Computed values

SrAuP (#187) by PET-OMAD-S (machine-learned potential) -> volume 22.6 Å³/atom
Li2ZnSnSeTe3 (#8) by r2SCAN -> calculated smallest direct gap 0.858 eV
Ru2CuAl3 (#123) by optB86b-vdW -> density of states within about 0.4 eV of the Fermi level 0.394 states/eV per atom
Ta2Mo4CrWN4 (#107) by HSE06 -> calculated band gap 0.00 eV
ScInS2 (#194), -4.5% equibiaxial strain in (0001), other strain components zero by HSE06 -> mean distance to the nearest neighbour 2.667 Å, shortest distance from S to its first shell of neighbours 2.538 Å, longest distance from S to its first shell of neighbours 2.538 Å
Y2NO (#166), in the Sc2NO lattice by LDA -> density of states within about 0.2 eV of the Fermi level 0.180 states/eV per atom, mean Fermi velocity 10.19 10⁵ m/s
TaMo5 (#65), +1% (001) biaxial strain by PET-OMAD-S (machine-learned potential) (remark: without LO-TO splitting) -> highest zone-center phonon frequency 252 cm-1
SrScSn (#129) by PBEsol -> bulk modulus 41 GPa